First-principles data

compound & symmetry & functional & electron effective mass [mₑ] \\
\hline
NaLiGe2F6 & C2/c & r2SCAN & 1.40 \\
C12H13BN8 & P21 & r2SCAN+rVV10 & 12.00 \\
Ba$_{4}$SnP$_{4}$ & No. 137 & r2SCAN+rVV10 & 0.78 \\
BaSrSiO$_{4}$ & No. 19 & r2SCAN & 0.58 \\
NbMnFeSi & F-43m & r2SCAN & 0.30 \\
K5CoO2Te & P4/mmm & r2SCAN+rVV10 & 0.91 \\
C$_{10}$H$_{8}$Br$_{4}$CdN$_{2}$ & No. 14 & r2SCAN+rVV10 & 6.10 \\
Na2LiRhH4 & Cmcm & r2SCAN & 0.35 \\
Ba$_{2}$TiSnO$_{6}$ & No. 225 & r2SCAN & 3.50 \\
RbLiSO$_{4}$ & No. 14 & r2SCAN & 0.59 \\
BeSb$_{2}$O$_{6}$ & No. 136 & r2SCAN & 0.32 \\
La2AgGaTe5 & Cmc21 & r2SCAN+rVV10 & 0.43 \\
SrCrAtO$_{6}$ & No. 149 & r2SCAN & 1.50 \\
NbSBr & No. 216 & r2SCAN & 3.60 \\
BaCaMgTe$_{3}$ & No. 63 & r2SCAN+rVV10 & 0.44 \\
TlCdCoCl$_{5}$ & No. 15 & r2SCAN+U+rVV10 & 9.50 \\
PbH$_{2}$F$_{6}$ & No. 15 & r2SCAN+rVV10 & 0.77 \\
BeTe & R-3m & r2SCAN+rVV10 & 0.38 \\
Ca3Al2N4 & C2/c & r2SCAN & 1.20 \\
BaPdO$_{3}$ & No. 185 & r2SCAN & 2.10 \\
KNaReH$_{9}$ & No. 62 & r2SCAN & 3.10 \\
C15H10O2 & P-1 & r2SCAN+rVV10 & 8.20 \\
SmOBr & No. 129 & r2SCAN+rVV10 & 0.74 \\
K$_{2}$AgP & No. 63 & r2SCAN+rVV10 & 0.39 \\